{"compound": "ordered Mg0.5Zn0.5S0.625Se0.375", "space_group": "No. 156", "system": "neutral missing zinc atom (site 1 of 4), 48-site supercell, all Δμ = 0 relative to the elemental phases", "method": "r²SCAN", "formation enthalpy [eV]": 4.64}
{"compound": "Sc2ZnAl3", "space_group": "R-3m", "system": "Hf substituting for Sc, 1 in 8", "method": "r2SCAN+SOC", "remark": "doubtful: it includes the strain energy of another functional's geometry", "substitution energy [eV]": 0.22}
{"compound": "In2Ga4N5As", "space_group": "No. 143", "system": "neutral missing gallium atom (4-fold site), 36-atom host supercell", "method": "r²SCAN", "cell spin magnetic moment [μ_B]": 3, "maximum local spin moment [μ_B]": 0.607}
{"compound": "Cs4TlCl5", "space_group": "I4", "system": "(110) surface, 7.6 Å film", "method": "MACE-MPA-0 (machine-learned potential)", "surface formation energy [J m⁻²]": 0.23}
{"compound": "In3AlGa2P6", "space_group": "No. 8", "method": "DFT-LDA", "remark": "doubtful: it includes the strain energy of another functional's geometry", "mixing energy relative to InGaP2 and InAlP2 in the Cm structure [meV per atom]": 0.142}
{"compound": "Ca3PtZn3", "space_group": "No. 2", "method": "HSE", "near-Fermi-level density of states (DOS, window half-width ≈ 0.4 eV) [states/eV per atom]": 0.487}
{"compound": "Pb6S2TeSe3", "space_group": "No. 5", "method": "r²SCAN", "cell volume per atom [Å3/atom]": 29.4}
{"compound": "YAuAgAl", "space_group": "No. 216", "system": "neutral silver-on-aluminum antisite, 32-site supercell, all Δμ = 0 relative to the elemental phases", "method": "HSE", "remark": "doubtful: it includes the strain energy of another functional's geometry", "formation enthalpy [eV]": 0.68}
{"compound": "ordered In0.4Al0.6P0.6As0.4", "space_group": "No. 8", "system": "(010) slab, 6.1 Å slab", "method": "GGA-PBEsol", "surface formation energy [J m⁻²]": 0.82}
{"compound": "diamond (C)", "system": "neutral hydrogen in an interstitial position, 54-atom host supercell", "method": "GGA-PBEsol", "calculated width of the largest electronic gap close to EF [eV]": 1.183, "calculated E_LUMO − E_HOMO [eV]": 0.000, "experiment": "undoped C (diamond, Fd-3m): band gap = 5.5 eV (298 K)"}
{"compound": "Al6BAs7", "space_group": "R3m", "system": "Ga substituting for B, 1 in 4", "method": "GGA-PBEsol", "calculated width of the largest electronic gap close to EF [eV]": 0.436, "calculated E_LUMO − E_HOMO [eV]": 0.436}
{"compound": "SnGe2SeTe2", "space_group": "Cm", "system": "(010) surface, 8.3 Å film", "method": "HSE", "CBM depth below vacuum [eV]": 4.04}
{"compound": "Ta3WMo2", "space_group": "No. 65", "system": "(100) slab, 9.2 Å slab", "method": "PET-OMAD-S (machine-learned potential)", "surface formation energy [J m⁻²]": 2.82}
{"compound": "Cu2HgGeS3Te", "space_group": "No. 8", "system": "(010) slab, 4.0 Å slab", "method": "HISS+SOC", "CBM depth below vacuum [eV]": 3.96}
{"compound": "BaPt4B4", "space_group": "No. 87", "system": "(001) slab, 7.0 Å slab", "method": "GGA-PBEsol", "calculated bandgap [eV]": 0.00}
{"compound": "HfNiGe", "space_group": "F-43m", "system": "(110) surface, 12.3 Å film", "method": "GGA-PBEsol", "surface formation energy [J m⁻²]": 2.42}
{"compound": "MnFe", "space_group": "No. 164", "method": "GGA-PBEsol", "cell length a [Å]": 2.441, "c [Å]": 7.792, "ρ [g cm⁻³]": 9.150, "mean nearest-neighbour distance [Å]": 2.386, "shortest interatomic distance [Å]": 2.386}
{"compound": "HfTa2Nb3C6", "space_group": "P3m1", "system": "Ge substituting for C (site 5 of 6), 1 in 24", "method": "MACE-MPA-0 (machine-learned potential)", "substitution energy [eV]": 3.02}
{"compound": "Au2AgAl", "space_group": "No. 123", "method": "GGA-PBEsol", "E_f [eV atom⁻¹]": -0.27}
{"compound": "La3Cu3Al", "space_group": "P21/m", "system": "neutral Cu vacancy (9-fold site), 28-atom cell", "method": "r²SCAN", "remark": "doubtful: the result may have an error that comes from the set-up or the analysis", "mean radial displacement of the defect's first coordination shell (positive outward) [Å]": 0.190}
{"compound": "MgBi2Te4", "system": "Sn substituting for Bi in a sheet, 1 in 8", "method": "GGA-PBEsol", "remark": "doubtful: the moment doesn't fit the electron count, so bands are partly filled on this k-mesh", "cell spin magnetic moment [μ_B]": 0.554, "maximum local spin moment [μ_B]": 0.074}
{"compound": "A15 Nb3Al", "space_group": "No. 223", "method": "OFR2", "near-Fermi-level density of states (DOS, window half-width ≈ 0.4 eV) [states/eV per atom]": 1.276}
{"compound": "Co2PtNi2Al5", "space_group": "No. 123", "method": "r²SCAN", "near-Fermi-level density of states (DOS, window half-width ≈ 0.2 eV) [states/eV per atom]": 0.399}
{"compound": "Mn2ZnC", "system": "(11-20)-cut slab, ~8 Å thick, indexed on the ordered crystal's axes", "method": "HSE", "calculated bandgap [eV]": 0.00}